crystal  space group  system  method  theoretical energy gap [eV]  experiment
ordered MgSe0.5S0.5  #129  2 + 2 superlattice  HSE06 hybrid DFT  3.14  -
Ta2O5 (tantalum pentoxide)  #59  +1.6% biaxial strain in the (100) plane  HSE06 hybrid DFT  4.07  unstrained Ta2O5 (phase not stated): band gap 4.0 eV (approximate)
GaTe (gallium telluride)  #160  -  r2SCAN+D3(BJ)  0.62  GaTe (layered, C2/m): band gap 1.8 eV (0 K)
thortveitite-type scandium pyrogermanate  -  +1.5% biaxial strain in the (100) plane  DFT (PBEsol)  4.12  -
SnPtS4  #164  +4.5% uniaxial strain along [1-100]  r2SCAN+D3(BJ)  0.70  -
Ru2Ni  #189  -  HISS  0.00  -
Na2PbCdCl6  R3  +1% uniaxial strain along [1-100]  HSE06 hybrid DFT  4.57  -
SnC (tin carbide)  #136  -  GAM  1.03  -
Zr2Al  I4/mcm  +3% uniaxial strain along [100]  HSE06 hybrid DFT  0.00  unstrained Zr2Al (phase not stated): band gap 0 eV (metallic, no gap)
SnPb3F4Br4  Cm  -  DD-RSH-CAM+SOC  3.46  -
GeSn2Se2Te  #156  -  rev-vdW-DF2  0.33  -
CaPdNiP2  #22  -  BEEF-vdW  0.00  -
SrPdH4  #71  +1.5% shear strain between [001] and [100]  GW (G0W0@PBEsol)  2.76  -
Ag2HgGeTe4  #121  +0.5% biaxial strain in the (100) plane  LAK  0.00  -
LiRuF6  P312  +1% biaxial strain in the (11-20) plane  LMBJ  3.89  -
tetragonal lead titanate  #99  -  SCAN+rVV10  2.07  -
GaAl3N2As2  #156  -  HISS  0.00  -
HgO (mercuric oxide)  #87  on the lattice of CdO  vdW-DF2  0.25  unstrained HgO (Pnma): band gap 2.21 eV (300 K)
Sr2Rh3Zn  #166  on the lattice of La2Rh3Zn  DFT (PBEsol)  0.00  -
Mg4CuZn  #97  -  DFT (PBEsol)  0.00  -
ordered PtSi0.75Ge0.25  #6  -2% uniaxial strain along [001]  TASK  0.00  -
Mg2Zn3SSe4  #160  -  HSE06 hybrid DFT  2.69  -
Ca2MgSnN  #123  -  HSE06 hybrid DFT  0.00  -
wurtzite gallium nitride  #186  -  HSE06 hybrid DFT  3.25  band gap 3.39 eV (wurtzite, 298 K)